{"formula": "vacancy-ordered double perovskite Rb2WCl6(111)", "sg": "Fm-3m", "case": "11.4 Å thick", "xc": "PBEsol", "mean NN distance [Å]": 2.595, "geometric slab thickness excluding atomic radii [Å]": 8.441, "shortest interatomic distance d_min [Å]": 2.360}